In the lab, Co2Y (amorphous) shows a saturation moment per atom of 1.07 μB (approximate, moment per Co atom). At the r²SCAN level, Co2Y (I4_1/amd) shows a magnetic moment per atom of 0.74 μ_B/atom.
According to HSE06, AgF6Pd2Rb (R32) has a magnetic moment per atom of 0.00 μ_B/atom.
According to r²SCAN, MnO7V2 (C2) has a magnetic moment per atom of 0.00 μ_B/atom.
According to r²SCAN+rVV10, FeKSe2 (I-42d) has a magnetic moment per atom of 0.00 μ_B/atom.
According to PBE, BaC2O4·H2O (C2/m) has a magnetic moment per atom of 0.00 μ_B/atom.
At the PBE level, K4Te4Zr (P-42_1c) shows a magnetic moment per atom of 0.00 μ_B/atom.
At the r²SCAN level, LiMn2SbTe (P4mm) shows a magnetic moment per atom of 0.00 μ_B/atom.
At the r²SCAN+rVV10 level, Ag2SnTe3 (Cc) shows a magnetic moment per atom of 0.00 μ_B/atom.